Calculated properties

Within PBE, the (100) face of ordered Ga₀.₈Al₀.₂P (I4̄, no. 82) (8.7 Å slab) is found to have a mean NN distance of 2.383 Å, a height difference between the highest and lowest nuclei in the film of 8.992 Å and a shortest interatomic contact of 2.278 Å. Within PBE, the (110) face of K-Hg compound KHg₂ (Imma, no. 74) (11.2 Å slab) is found to have a mean NN distance of 3.292 Å, a height difference between the highest and lowest nuclei in the film of 10.52 Å and a shortest interatomic contact of 3.103 Å. Within r2SCAN, the (010) face of Ga₂AlPAs₂ (Cm, no. 8) (5.9 Å slab) is found to have a mean NN distance of 2.378 Å, a height difference between the highest and lowest nuclei in the film of 4.463 Å and a shortest interatomic contact of 2.319 Å. Within PBEsol, the (100) surface of TaW (C2/m) (6.4 Å film) is found to have a mean NN distance of 2.659 Å, a height difference between the highest and lowest nuclei in the film of 4.775 Å and a shortest interatomic contact of 2.578 Å. Within PBE, the (11-20) surface of Ta2AsP (P-6m2) (8.4 Å film) is found to have a mean NN distance of 2.523 Å, a height difference between the highest and lowest nuclei in the film of 7.446 Å and a shortest interatomic contact of 2.467 Å. The (11-20) surface of RhCu (P-6m2) (6.7 Å film) was studied in PBE, where its mean NN distance equals 2.550 Å, its height difference between the highest and lowest nuclei in the film equals 5.155 Å and its shortest interatomic contact equals 2.501 Å. Within PBEsol, the (112̄0) face of NiAs-type FeTe (4.0 Å slab) is found to have a mean NN distance of 2.510 Å, a height difference between the highest and lowest nuclei in the film of 2.728 Å and a shortest interatomic contact of 2.485 Å. The (112̄0) face of NbSiC₂ (R3m, no. 160) (4.8 Å slab) was studied in PBE, where its mean NN distance equals 1.897 Å, its height difference between the highest and lowest nuclei in the film equals 3.344 Å and its shortest interatomic contact equals 1.829 Å. the Mn-Co-Fe-Ni compound MnCoFe₅Ni (P4/mmm, no. 123) was studied in PBE (remark: doubtful), where its mean NN distance equals 2.468 Å. The (100) surface of ThAgPO (P4/nmm) (7.9 Å film) was studied in r2SCAN, where its mean NN distance equals 2.412 Å, its height difference between the highest and lowest nuclei in the film equals 6.005 Å and its shortest interatomic contact equals 2.176 Å. The (100) face of indium gallium phosphide (InGa₂P₃) (I4̄m2, no. 119) (5.9 Å slab) was studied in PBEsol, where its mean NN distance equals 2.388 Å, its height difference between the highest and lowest nuclei in the film equals 4.495 Å and its shortest interatomic contact equals 2.344 Å. Within PBEsol, the (100) face of titanium niobium oxide (TiNbO₄) (Imm2, no. 44) (5.9 Å slab) is found to have a mean NN distance of 1.847 Å, a height difference between the highest and lowest nuclei in the film of 5.341 Å and a shortest interatomic contact of 1.830 Å. A nanosheet of 2H-SnS₂ (thickness of 2 layers) was studied in PBE+D3(BJ), where its mean NN distance equals 2.584 Å, its vertical distance between the top and bottom atoms equals 8.787 Å and its mean interlayer d-spacing equals 5.823 Å. Within r2SCAN, the (110) face of hafnium tin sulfide (HfSnS₄) (Imma, no. 74) (7.8 Å slab) is found to have a mean NN distance of 2.437 Å, a height difference between the highest and lowest nuclei in the film of 5.879 Å and a shortest interatomic contact of 2.395 Å. The (100) face of HgZn₂SeTe₂ (Imm2, no. 44) (8.6 Å slab) was studied in PBEsol, where its mean NN distance equals 2.542 Å, its height difference between the highest and lowest nuclei in the film equals 6.939 Å and its shortest interatomic contact equals 2.389 Å. The (101̄0) face of aluminum vanadium carbide (AlVC₂) (P6₃mc, no. 186) (5.7 Å slab) was studied in PBEsol, where its mean NN distance equals 1.953 Å, its height difference between the highest and lowest nuclei in the film equals 4.754 Å and its shortest interatomic contact equals 1.895 Å. The (112̄0) face of ordered Ta₀.₅Nb₀.₅N (P6̄m2, no. 187) (4.5 Å slab) was studied in PBE, where its mean NN distance equals 2.036 Å, its height difference between the highest and lowest nuclei in the film equals 2.936 Å and its shortest interatomic contact equals 1.999 Å. The (110) face of hafnium cobalt silicide (HfCoSi) (F4̄3m, no. 216) (6.1 Å slab) was studied in PBEsol, where its mean NN distance equals 2.339 Å, its height difference between the highest and lowest nuclei in the film equals 4.046 Å and its shortest interatomic contact equals 2.311 Å. The (100) surface of WTiO4 (I-4m2) (5.8 Å film) was studied in LDA, where its mean NN distance equals 1.863 Å, its height difference between the highest and lowest nuclei in the film equals 5.720 Å and its shortest interatomic contact equals 1.765 Å. The (100) face of D022 VPd₃ (5.7 Å slab) was studied in PBEsol, where its mean NN distance equals 2.640 Å, its height difference between the highest and lowest nuclei in the film equals 3.874 Å and its shortest interatomic contact equals 2.605 Å. The (110) face of chalcopyrite AgInS₂ (I4̄2d, no. 122) (6.2 Å slab) was studied in PBEsol, where its mean NN distance equals 2.426 Å, its height difference between the highest and lowest nuclei in the film equals 4.744 Å and its shortest interatomic contact equals 2.377 Å. Within PBE+D3(BJ), a nanosheet of ordered SiAs₀.₅P₀.₅ (Cm, no. 8) (thickness of 2 layers) is found to have a mean NN distance of 2.304 Å, a vertical distance between the top and bottom atoms of 11.42 Å and a mean interlayer d-spacing of 6.654 Å. Within PBEsol, the (001) face of cadmium oxide (CdO) (Fm3̄m, no. 225) (11.8 Å slab) is found to have a mean NN distance of 2.337 Å, a height difference between the highest and lowest nuclei in the film of 9.385 Å and a shortest interatomic contact of 2.329 Å. Within PBEsol, a (110) film of PdAu (about 10 Å thick ({100} on the underlying cubic axes), with Ag for the outermost Au) is found to have a mean NN distance of 2.769 Å, a vertical distance between the top and bottom atoms of 7.998 Å and a substituent–host NN distance in the slab of 2.811 Å.